Simulation summary

asymmetric 48.2° grain boundary (5 -7 1)/(-1 -1 1) (Σ15) in L12 Al3Lu by DFT (PBEsol) (remark: not checked against measurements) => GBE 0.95 J m-2
the gas-phase reaction MnCp(C2H4)(CO)2 → MnCp(C2H4)(CO) + CO by ωB97M-V//PBE0-D3(BJ) (remark: this method missed its lab check; unsure, as CCSD(T) disagrees) => BDE_298 129.0 kJ/mol, free energy change ΔG for the reaction at 298 K, 1 bar 75 kJ/mol, free energy change ΔG for the reaction at 500 K, 1 bar 38 kJ/mol, free energy change ΔG for the reaction at 700 K, 1 bar 2 kJ/mol
gaseous Mo(C4H6)(CO)2, name: (butadiene)dicarbonylmolybdenum by PBE0-D3(BJ)//ωB97X-D3(BJ) (remark: not checked against measurements) => vertical ionisation energy (VIE) 7.33 eV, E(neutral) − E(anion) with both at the neutral equilibrium geometry 1.16 eV, AEA 1.42 eV, anion VDE 1.82 eV
bare NiSi(010), in the setting Pnma, whose b is the shortest axis, surface Ni atom (bonded to H and 5 Si, and to Ge of the adsorbate; 0.2 Å above the adsorbate-free surface's top heavy atom) beside intact adsorbed GeH4, coverage 0.89 per nm² by r2SCAN+rVV10 (remark: the thin slab distorts; the surface is metastable, as it has a lower form; partly dissociated, with a bond stretched by over 18%; at best metastable, as a reacted form is lower) => bonded Ni–H distance 1.55 Å, d_min(Ni–Si) 2.35 Å, Ni-Si bond length (max) 2.66 Å, surface–adsorbate Ni–Ge bond length 2.41 Å
aqueous Ge(GeH3)(SiH3)(OH)-SiH3 + OH⁻ reaction (Ge–Si cleavage, SiGe cluster model), 3 further explicit waters, etchant at 1 mol/L, an alternative to the lowest path found, direct path with no adduct by ωB97M-V/SMD//B3LYP-D4 (remark: this method missed its lab check; rough, as a constrained structure stands in for a saddle; ωB97M-V's barriers for Ge and SiGe are far above those from measured etch rates) => ΔG‡ at 25 °C (maximum rise in G from the reactants or any prior minimum) 88.3 kJ/mol
SiOCN glass (H atomic fraction 11%, model stoichiometry Si40O40N18C10H14), reaction Si-N + H2O → Si-OH + H-N of one molecule with one Si-N bond, mean over 3 typical bonds by r2SCAN on r2SCAN+rVV10 geometries (remark: barely checked against measurements; the glass is a bond-switching model; probably about 0.2 eV too low, to judge by coupled cluster on molecules; at some sites the attacked bond doesn't fully break; at some sites a higher saddle may lie on the way) => transition-state energy above the molecule's lowest state beside the bond 1.96 eV
corundum (aluminium oxide), substitutional manganese impurity at the aluminum site (Mn_Al), in its lowest form at each charge by HSE06 hybrid DFT (remark: the supercell may bias an open shell's anisotropy; not checked against measurements) => ε(+1/0) − E_VBM at ΔV/V = -1.5% (hydrostatic) 2.765 eV, ε(+1/0) − E_VBM at ΔV/V = +1.5% (hydrostatic) 2.636 eV, ε(+1/0) − E_VBM at -2% biaxial (001) strain 2.796 eV, ε(+1/0) − E_VBM at +2% biaxial (001) strain 2.388 eV, CTL (+1/0) from the valence band edge at -1% strain, [100] uniaxial loading, most favourable orientation 2.679 eV, CTL (+1/0) from the valence band edge at +1% strain, [100] uniaxial loading, most favourable orientation 2.606 eV
F on O's site in amorphous InGaZnO4, at an O site originally bonded to Ga at 1.83 Å, Ga at 1.85 Å, Zn at 1.96 Å by HISS (remark: a learned potential made the glass; not checked against measurements; one site in one model; the ion has left its site, so it's more like an interstitial near a neutral vacancy) => (+/-) charge transition level below the CBM -0.34 eV
2×1-reconstructed (100) face of silicon with one hydrogen atom chemisorbed on every dimer atom, band of the symmetric N-C stretch of CH3 bonded to N (mixed with the rock of CH3 bonded to N; 2 modes per cell) at the reacting site after the step Si-H* + HfCp(NMe2)3 → Si-Hf(C5H5)(NMe2)2* + HNMe2, 1.2 nm² cell by rev-vdW-DF2 (remark: the product may have lower forms) => intensity-weighted band centre (harmonic) 932 cm⁻¹
BN (boron nitride) (F-43m), 1/6[11-2](111) slip, in the glide set, with 10×10²⁰ free electrons per cm³ by LDA on r2SCAN geometries (remark: not checked against measurements) => unstable stacking energy, atoms relaxed only perpendicular to the fault plane 3652 mJ/m², generalised stacking fault energy at complete slip, with relaxation restricted to the normal direction 253 mJ/m²
single W atom on free-standing graphene with a V_C monovacancy, 4% biaxial tensile strain by r2SCAN+rVV10 (remark: not checked against measurements; leaving the opening costs more) => through-plane migration barrier across the sheet from the landing site 2.51 eV
w-aluminium nitride, substitutional carbon impurity at the nitrogen site (C_N), charge +2, spin 1/2, about Cs symmetry, nucleus: Al with 4 N at 1.88 to 1.91 Å, 4.96 Å from the atom with the most spin, mean of 2 alike by HSE06 hybrid DFT (remark: this charge is never the stable one; the ground state is unsure; the isotropic part lacks core polarization) => ²⁷Al Fermi contact coupling A_iso 6.33 MHz, ²⁷Al anisotropic hyperfine constant b (A∥ = a + 2b) 1.21 MHz
1L WSe2 covered by amorphous HfO2, O atom (bonded to 2 Hf at 1.93 to 1.99 Å with an angle of 109°; 0.0 Å from the defect's centre; 1.5 Å into the amorphous HfO2 from the interface) at an O dangling bond (backed by two Hf) (charge -1; 1.5 Å into the amorphous HfO2 from the interface) in a stack by PBEsol ΔSCF on HSE06+D3(BJ) geometries (remark: atoms' shifts narrowly missed their lab check; one small model of the interface) => O 1s CLS vs. mean BE inside defect-free a-HfO2 -1.12 eV, initial-state part of ΔEB(O 1s) w.r.t. the mean EB of interior sites in amorphous HfO2 with the defect absent -1.08 eV, final-state contribution to the O 1s core-level shift relative to the mean line inside defect-free amorphous HfO2 -0.04 eV
gas-phase reaction MoHF5 → MoF4 + HF by ωB97M-V//PBE0-D3(BJ) (remark: not checked against measurements) => ΔH_298K for the reaction -63.9 kJ/mol, free energy change ΔG for the reaction at 298 K, 1 bar -113 kJ/mol, free energy change ΔG for the reaction at 500 K, 1 bar -146 kJ/mol, free energy change ΔG for the reaction at 700 K, 1 bar -177 kJ/mol
clean Si(001)-2×1, calculated in a cell of four dimers, neutral Ga atom on Si's site, 1.18 nm² cell by r2SCAN+rVV10 => average bond length between a Ga atom in the sixth atomic layer and its host neighbors 2.39 Å, mean length of the Ga atom's bonds to the host (in the ninth atomic layer) 2.38 Å
wurtzite AlN(0001) thin-film capacitor with its top and bottom W(110) electrodes shorted together, 6 cation planes thick, bcc W strained to fit the film, abrupt single-domain model by PBEsol on r2SCAN+rVV10 geometries (remark: the same calculation in HSE06 missed its lab check; the film is so thin that its interfaces distort its middle) => n-type Schottky barrier with polarisation pointing away from the interface 1.65 eV, n-type Schottky barrier with polarisation pointing towards the interface 2.49 eV, hole Schottky barrier height with polarization pointing away from the interface 2.60 eV, Φp (P pointing toward the interface) 1.76 eV